The reaction O-[C3H9Si]* + Y(MeCp)3 → O-Y(MeCp)2* + [C3H9Si]MeCp (Y(MeCp)3 = tris(methylcyclopentadienyl)yttrium) at a full inhibitor layer of (dimethylamino)trimethylsilane (bound by SiMe3(NMe2) + H* → SiC3H9* + C2H7N; 2.5 per nm²), less one molecule per cell, on a-HfO₂ slab with 6.7 surface OH per nm² (1.19 nm² supercell) was studied in r2SCAN+rVV10 (remark: not checked against measurements; one patch of a glass that a learned potential made), where its ΔEr for forming the adsorbed products from the non-interacting reactants equals 0.38 eV and its E(separated products) − E(separated reactants) equals 1.04 eV. The reaction MoO2Cl2 → MoO2Cl* + Cl* at a full inhibitor layer of (dimethylamino)trimethylsilane (bound by SiMe3(NMe2) → SiC5H14N* + ½ H2; 2.2 per nm²), less one molecule per cell, on bare ruthenium(101̄0) (0.92 nm² supercell) was studied in r2SCAN+rVV10 (remark: not checked against measurements; its electronic state is in doubt; r2SCAN+rVV10's magnetism here may be an artefact), where its ΔEr for forming the adsorbed products from the non-interacting reactants equals -4.57 eV.